Relaxed structures from a DFT study of the P vacancy at the In core of the 30° Shockley partial in InP (F-43m)

They can include metastable forms and reference structures, such as a clean host or a free molecule. Learned potentials proposed many of the starting structures, and made any amorphous part.

The defect in the perfect supercell (In288P287, charge +2), relaxed in r2SCAN:
575
Lattice="21.7031 -20.4618 0 21.7031 20.4618 0 0 0 16.707" pbc="T T T"
P 21.705 -17.903 0.001
In 24.119 -17.051 -0.001
P 16.879 -14.494 0.002
In 19.291 -13.641 0.001
P 12.057 -11.089 0
P 19.289 -11.084 -0.001
In 14.467 -10.232 0
In 21.7 -10.231 -0.001
P 14.468 -7.675 -0.001
P 21.7 -7.673 -0.002
In 9.647 -6.823 0
In 16.878 -6.82 -0.001
P 9.647 -4.264 -0.001
P 24.113 -4.263 -0.001
P 38.579 -4.277 0.023
In 4.828 -3.412 0
In 12.058 -3.409 -0.001
In 19.29 -3.408 -0.001
P 4.827 -0.853 0
P 26.524 -0.853 0.003
P 40.998 -0.85 0.006
P 33.768 -0.825 -0.001
In 0.011 0.003 0.001
In 7.239 0.002 -0.001
In 21.701 0 0
In 28.931 0 0.004
In 36.193 0.008 0.04
P 28.936 2.554 0.004
P 36.172 2.556 0.003
In 24.113 3.408 0.001
In 38.585 3.414 0.008
P 24.115 5.967 -0.002
P 31.352 5.954 0.001
In 26.526 6.817 0.001
In 33.76 6.816 0.001
P 26.527 9.375 -0.001
In 28.94 10.224 0.001
P 28.939 12.783 -0.001
P 24.117 16.197 -0.001
In 19.318 17.058 0.001
In 33.578 -3.307 0.284
In 34.964 -6.847 2.04
P 15.645 9.437 2.031
In 20.505 -17.046 2.091
P 20.499 -14.49 2.089
P 27.732 -14.493 2.085
In 15.675 -13.639 2.092
In 22.911 -13.64 2.088
P 15.674 -11.083 2.089
P 22.908 -11.082 2.086
P 30.139 -11.082 2.083
In 10.852 -10.235 2.089
In 18.084 -10.229 2.088
In 25.319 -10.233 2.085
P 10.852 -7.676 2.088
P 18.084 -7.672 2.087
P 25.318 -7.674 2.085
P 32.549 -7.672 2.085
In 13.262 -6.821 2.088
In 20.494 -6.819 2.087
In 27.729 -6.829 2.086
P 6.031 -4.267 2.088
P 13.264 -4.262 2.087
P 20.497 -4.26 2.087
P 27.72 -4.269 2.09
P 34.987 -4.276 2.118
In 8.442 -3.411 2.087
In 15.674 -3.408 2.087
In 22.907 -3.41 2.089
In 30.115 -3.407 2.12
In 37.387 -3.375 2.107
P 1.208 -0.854 2.09
P 8.442 -0.852 2.087
P 22.908 -0.852 2.089
P 30.141 -0.854 2.095
P 15.674 -0.848 2.086
P 37.392 -0.834 2.116
In 3.622 -0.001 2.088
In 10.853 0.004 2.086
In 18.084 0.006 2.087
In 25.318 -0.001 2.093
In 32.542 0.013 2.126
In 39.81 0.014 2.101
P 3.619 2.557 2.088
P 10.853 2.564 2.084
P 18.084 2.566 2.082
P 25.321 2.556 2.09
P 32.559 2.56 2.095
P 39.794 2.565 2.094
In 6.031 3.41 2.087
In 13.263 3.421 2.082
In 20.496 3.411 2.086
In 27.731 3.407 2.095
In 34.971 3.413 2.097
P 13.261 5.983 2.078
P 20.497 5.97 2.083
P 27.733 5.964 2.09
P 34.967 5.967 2.091
In 8.44 6.82 2.084
In 22.909 6.817 2.087
In 30.146 6.811 2.091
In 15.661 6.864 2.061
P 22.91 9.377 2.084
P 30.146 9.369 2.089
In 10.845 10.229 2.084
In 18.074 10.234 2.073
In 25.322 10.225 2.088
P 18.068 12.796 2.064
P 25.322 12.785 2.086
In 20.489 13.634 2.074
In 27.735 13.635 2.089
P 20.495 16.195 2.091
In 22.913 17.05 2.086
P 14.461 12.796 4.142
P 21.706 -17.903 4.178
In 24.118 -17.052 4.177
P 16.882 -14.491 4.179
P 24.115 -14.493 4.176
In 19.293 -13.638 4.178
In 26.526 -13.643 4.175
P 12.058 -11.086 4.178
P 19.291 -11.081 4.176
P 26.524 -11.084 4.174
In 14.468 -10.23 4.178
In 21.702 -10.23 4.176
In 28.934 -10.236 4.173
P 14.468 -7.673 4.176
P 21.702 -7.671 4.175
P 28.934 -7.676 4.174
In 9.647 -6.824 4.177
In 16.878 -6.818 4.176
In 24.113 -6.822 4.176
In 31.343 -6.829 4.177
P 9.647 -4.265 4.176
P 16.881 -4.26 4.176
P 24.114 -4.263 4.178
P 31.348 -4.268 4.186
P 38.582 -4.265 4.175
In 4.824 -3.414 4.175
In 12.058 -3.409 4.175
In 19.292 -3.406 4.177
In 26.522 -3.411 4.187
In 33.751 -3.406 4.229
P 4.824 -0.855 4.176
P 12.057 -0.85 4.174
P 26.528 -0.854 4.181
P 33.765 -0.853 4.197
P 41.002 -0.852 4.184
P 19.291 -0.846 4.176
In 0.009 0.002 4.18
In 7.236 -0.002 4.175
In 14.468 0.006 4.173
In 21.703 0.001 4.179
In 28.936 -0.001 4.192
In 36.172 0.013 4.204
P 7.235 2.557 4.174
P 14.466 2.566 4.17
P 21.703 2.559 4.176
P 28.94 2.554 4.183
P 36.175 2.564 4.185
In 9.646 3.41 4.173
In 16.873 3.428 4.164
In 24.115 3.407 4.18
In 31.35 3.405 4.194
In 38.588 3.416 4.184
P 9.644 5.969 4.172
P 16.867 5.992 4.15
P 24.116 5.966 4.176
P 31.353 5.96 4.182
In 12.054 6.821 4.171
In 19.285 6.824 4.167
In 26.528 6.815 4.181
In 33.762 6.819 4.181
P 12.055 9.381 4.168
P 19.283 9.384 4.16
P 26.527 9.373 4.177
In 14.464 10.234 4.155
In 21.698 10.228 4.168
In 28.942 10.219 4.18
P 21.696 12.788 4.164
P 28.939 12.78 4.177
In 16.875 13.635 4.162
In 24.111 13.636 4.171
P 24.113 16.196 4.175
In 19.293 17.054 4.18
In 34.958 -6.829 6.24
P 15.67 9.382 6.244
P 18.084 12.789 6.248
In 20.501 -17.049 6.267
P 20.498 -14.493 6.266
P 27.73 -14.495 6.263
In 15.675 -13.639 6.269
In 22.909 -13.641 6.265
P 15.674 -11.083 6.266
P 22.907 -11.083 6.264
P 30.14 -11.085 6.26
In 18.085 -10.229 6.266
In 25.318 -10.233 6.263
P 10.852 -7.678 6.265
P 18.085 -7.671 6.264
P 25.319 -7.674 6.263
P 32.55 -7.677 6.261
In 13.262 -6.821 6.265
In 20.495 -6.818 6.264
In 27.729 -6.825 6.264
P 6.028 -4.268 6.263
P 13.263 -4.262 6.264
P 20.5 -4.259 6.265
P 27.735 -4.266 6.271
P 34.97 -4.27 6.299
In 8.441 -3.413 6.264
In 15.673 -3.407 6.264
In 22.913 -3.41 6.27
In 30.143 -3.414 6.282
In 37.379 -3.41 6.266
P 1.209 -0.854 6.267
P 8.44 -0.854 6.263
P 22.912 -0.852 6.267
P 30.147 -0.858 6.277
P 37.384 -0.854 6.275
P 15.673 -0.847 6.262
In 3.622 -0.002 6.265
In 10.852 -0.001 6.263
In 18.081 0.011 6.261
In 25.324 -0.003 6.274
In 32.555 -0.006 6.296
In 39.794 0.005 6.27
P 32.561 2.548 6.28
P 3.618 2.557 6.265
P 10.85 2.558 6.261
P 18.078 2.573 6.256
P 25.324 2.555 6.269
P 39.792 2.56 6.269
In 6.03 3.408 6.263
In 13.261 3.412 6.261
In 20.493 3.413 6.261
In 27.736 3.403 6.277
In 34.968 3.413 6.276
P 13.26 5.971 6.258
P 20.491 5.972 6.256
P 27.735 5.961 6.27
P 34.968 5.968 6.27
In 8.438 6.818 6.261
In 15.671 6.823 6.252
In 22.905 6.819 6.261
In 30.15 6.802 6.279
P 22.904 9.378 6.258
P 30.147 9.363 6.27
In 10.848 10.225 6.258
In 18.082 10.228 6.253
In 25.318 10.226 6.263
In 32.555 10.225 6.268
P 25.317 12.786 6.26
In 20.497 13.637 6.256
In 27.731 13.634 6.263
P 20.497 16.197 6.263
In 22.911 17.05 6.263
In 28.933 -10.236 8.349
P 28.936 -7.677 8.35
P 38.586 -4.269 8.348
P 19.288 -0.846 8.349
P 14.466 2.563 8.35
P 21.7 2.56 8.35
P 9.644 5.967 8.348
P 16.872 5.982 8.349
In 12.054 6.819 8.348
In 19.287 6.821 8.347
P 12.054 9.378 8.345
P 19.287 9.38 8.343
In 14.465 10.222 8.337
In 21.701 10.227 8.348
P 14.471 12.779 8.317
P 21.701 12.787 8.345
In 16.878 13.633 8.337
In 19.292 17.053 8.348
P 21.705 -17.905 8.355
In 24.117 -17.053 8.353
P 16.881 -14.494 8.356
P 24.114 -14.495 8.353
In 19.291 -13.64 8.354
In 26.525 -13.644 8.352
P 12.057 -11.091 8.356
P 19.29 -11.083 8.353
P 26.523 -11.085 8.35
In 14.467 -10.233 8.355
In 21.701 -10.231 8.353
P 14.467 -7.675 8.353
P 21.7 -7.672 8.351
In 9.645 -6.824 8.353
In 16.878 -6.82 8.353
In 24.111 -6.821 8.351
In 31.349 -6.834 8.357
P 9.645 -4.265 8.352
P 16.879 -4.261 8.352
P 24.126 -4.262 8.358
P 31.354 -4.275 8.364
In 4.826 -3.414 8.352
In 12.057 -3.41 8.353
In 19.289 -3.406 8.351
In 26.541 -3.415 8.369
In 33.758 -3.421 8.406
P 4.824 -0.856 8.353
P 12.057 -0.851 8.352
P 26.535 -0.857 8.362
P 33.772 -0.869 8.379
P 40.998 -0.853 8.355
In 0.005 0 8.354
In 7.237 -0.002 8.353
In 14.467 0.004 8.351
In 21.7 0.001 8.353
In 28.947 -0.01 8.372
In 36.176 0 8.361
P 28.944 2.546 8.366
P 7.234 2.556 8.352
P 36.174 2.555 8.361
In 9.646 3.408 8.351
In 16.875 3.421 8.35
In 24.112 3.409 8.354
In 31.364 3.371 8.388
In 38.584 3.412 8.356
P 31.357 5.936 8.369
P 24.112 5.967 8.35
In 26.525 6.816 8.355
In 33.759 6.813 8.361
P 26.525 9.375 8.351
In 28.939 10.223 8.354
P 28.937 12.783 8.352
In 24.115 13.636 8.35
P 24.115 16.195 8.35
In 20.5 -17.051 10.442
P 20.497 -14.495 10.442
P 27.731 -14.495 10.439
In 15.671 -13.647 10.445
In 22.908 -13.642 10.441
P 15.672 -11.09 10.443
P 22.907 -11.084 10.441
P 30.141 -11.085 10.435
In 18.082 -10.233 10.442
In 25.318 -10.233 10.439
In 32.549 -10.225 10.43
P 10.851 -7.677 10.441
P 18.083 -7.674 10.441
P 25.315 -7.674 10.438
P 32.558 -7.67 10.444
In 13.261 -6.822 10.442
In 20.493 -6.82 10.44
In 27.724 -6.824 10.434
In 34.981 -6.835 10.404
P 6.03 -4.266 10.441
P 13.262 -4.263 10.441
P 20.496 -4.261 10.439
In 8.442 -3.412 10.441
In 15.673 -3.408 10.441
In 22.907 -3.411 10.441
In 37.353 -3.408 10.412
P 1.208 -0.854 10.442
P 8.441 -0.853 10.441
P 22.907 -0.852 10.441
P 37.383 -0.857 10.447
P 15.673 -0.849 10.44
In 3.622 -0.002 10.442
In 10.852 0.002 10.441
In 18.083 0.006 10.44
In 25.318 -0.002 10.444
In 39.792 0.002 10.44
P 3.618 2.556 10.441
P 10.852 2.561 10.44
P 18.081 2.565 10.438
P 25.319 2.556 10.443
P 39.791 2.556 10.443
In 6.03 3.409 10.44
In 13.262 3.416 10.439
In 20.494 3.411 10.439
In 27.73 3.406 10.447
P 13.261 5.976 10.437
P 20.494 5.97 10.435
P 27.732 5.963 10.443
P 34.965 5.953 10.447
In 8.439 6.819 10.437
In 15.667 6.84 10.44
In 22.907 6.818 10.439
In 30.145 6.81 10.446
P 15.661 9.405 10.444
P 22.908 9.377 10.436
P 30.144 9.368 10.443
In 18.081 10.227 10.431
In 25.32 10.226 10.44
In 32.554 10.226 10.444
P 18.084 12.787 10.427
P 25.32 12.786 10.438
In 20.499 13.631 10.436
In 27.734 13.636 10.441
P 20.503 16.192 10.43
In 22.918 17.05 10.439
P 27.76 -4.267 10.457
P 34.964 -4.284 10.504
In 30.184 -3.423 10.471
P 30.156 -0.87 10.464
In 32.591 -0.1 10.514
P 32.573 2.481 10.477
In 34.961 3.395 10.45
P 21.704 -17.905 12.531
In 24.117 -17.053 12.53
P 16.875 -14.506 12.532
P 24.113 -14.496 12.53
In 19.287 -13.646 12.53
In 26.525 -13.645 12.528
P 12.057 -11.091 12.531
P 19.287 -11.088 12.53
P 26.522 -11.087 12.527
In 14.467 -10.234 12.531
In 21.698 -10.234 12.529
In 28.933 -10.24 12.524
P 14.467 -7.676 12.529
P 21.699 -7.675 12.528
P 28.918 -7.684 12.521
In 9.646 -6.823 12.53
In 16.877 -6.821 12.529
In 24.109 -6.824 12.527
In 31.317 -6.833 12.528
P 9.646 -4.264 12.529
P 16.879 -4.262 12.528
P 24.114 -4.265 12.529
P 38.6 -4.289 12.479
In 4.827 -3.413 12.53
In 12.057 -3.409 12.529
In 19.289 -3.408 12.528
In 26.524 -3.415 12.528
P 4.826 -0.853 12.53
P 12.057 -0.85 12.529
P 26.523 -0.857 12.533
P 40.997 -0.853 12.53
P 19.289 -0.849 12.528
In 0.009 0.001 12.531
In 7.238 0.001 12.53
In 14.468 0.004 12.528
In 21.7 0 12.529
In 28.931 -0.003 12.536
In 36.135 -0.025 12.515
P 36.166 2.53 12.537
P 7.237 2.56 12.528
P 14.467 2.564 12.527
P 21.701 2.559 12.527
P 28.938 2.552 12.535
In 9.647 3.415 12.528
In 16.876 3.42 12.527
In 24.111 3.409 12.53
In 31.353 3.393 12.533
In 38.576 3.399 12.528
P 9.647 5.975 12.526
P 16.875 5.982 12.525
P 24.114 5.967 12.527
P 31.352 5.951 12.533
In 12.056 6.83 12.525
In 19.29 6.821 12.525
In 26.525 6.817 12.531
In 33.759 6.814 12.533
P 12.054 9.392 12.52
P 19.291 9.38 12.52
P 26.526 9.375 12.528
In 21.704 10.226 12.525
In 28.939 10.224 12.53
In 14.45 10.271 12.536
P 14.438 12.844 12.537
P 21.705 12.786 12.524
P 28.938 12.783 12.529
In 16.869 13.601 12.519
In 24.118 13.637 12.527
P 24.116 16.197 12.529
In 19.328 17.055 12.519
P 31.411 -4.282 12.561
P 33.802 -1.059 12.606
In 33.931 -3.702 12.818
In 34.889 -6.419 14.468
In 20.501 -17.052 14.62
P 20.494 -14.496 14.619
P 27.741 -14.484 14.616
In 15.672 -13.645 14.62
In 22.907 -13.643 14.618
P 15.672 -11.088 14.619
P 22.905 -11.085 14.617
P 30.161 -11.058 14.611
In 18.083 -10.232 14.618
In 25.316 -10.235 14.615
In 32.577 -10.188 14.605
P 10.851 -7.677 14.618
P 18.083 -7.674 14.617
P 25.314 -7.676 14.616
P 32.588 -7.615 14.597
In 13.262 -6.821 14.618
In 20.493 -6.821 14.617
In 27.723 -6.828 14.611
P 6.031 -4.266 14.618
P 13.263 -4.263 14.617
P 20.496 -4.262 14.617
P 27.729 -4.269 14.618
In 8.443 -3.411 14.618
In 15.673 -3.408 14.617
In 22.906 -3.411 14.617
In 30.131 -3.409 14.583
In 37.677 -3.32 14.593
P 1.21 -0.852 14.619
P 8.442 -0.852 14.617
P 22.907 -0.853 14.618
P 30.14 -0.857 14.625
P 15.673 -0.849 14.616
P 37.362 -0.831 14.624
In 3.625 0.002 14.619
In 10.853 0.003 14.617
In 18.083 0.006 14.617
In 25.316 -0.001 14.62
In 32.554 -0.027 14.583
In 39.815 0.011 14.621
P 32.56 2.529 14.62
P 3.623 2.561 14.618
P 10.853 2.563 14.616
P 18.082 2.565 14.615
P 25.319 2.556 14.619
P 39.785 2.56 14.622
In 6.035 3.417 14.617
In 13.263 3.418 14.615
In 20.495 3.411 14.616
In 27.729 3.407 14.621
In 34.963 3.402 14.618
P 13.262 5.979 14.612
P 20.497 5.97 14.613
P 27.732 5.964 14.62
P 34.966 5.958 14.621
In 8.449 6.84 14.614
In 15.668 6.84 14.612
In 22.909 6.817 14.617
In 30.144 6.811 14.62
P 15.669 9.405 14.605
P 22.91 9.377 14.614
P 30.145 9.369 14.619
In 18.089 10.229 14.608
In 25.322 10.227 14.617
In 32.554 10.227 14.619
P 18.088 12.79 14.609
P 25.322 12.786 14.616
In 20.502 13.634 14.613
In 27.735 13.637 14.618
P 20.501 16.196 14.617
In 22.919 17.052 14.618
In 14.434 10.333 16.641
P 14.386 12.935 16.558
P 24.115 -14.493 16.705
In 26.527 -13.642 16.704
P 26.525 -11.083 16.702
In 28.936 -10.234 16.699
P 28.933 -7.674 16.7
In 31.351 -6.86 16.692
In 24.11 -6.822 16.705
P 16.879 -4.261 16.705
P 31.297 -4.288 16.701
In 26.521 -3.409 16.704
P 12.058 -0.85 16.705
P 19.29 -0.849 16.705
In 14.469 0.005 16.705
P 7.238 2.562 16.705
P 14.468 2.565 16.702
P 21.702 2.559 16.705
In 9.649 3.419 16.703
In 16.877 3.421 16.703
In 31.348 3.396 16.705
P 9.65 5.981 16.701
P 16.876 5.983 16.697
In 12.06 6.84 16.697
In 19.291 6.822 16.701
P 12.054 9.405 16.694
P 19.291 9.381 16.699
In 21.704 10.226 16.702
P 21.705 12.786 16.701
In 16.845 13.615 16.681
In 24.119 13.637 16.705
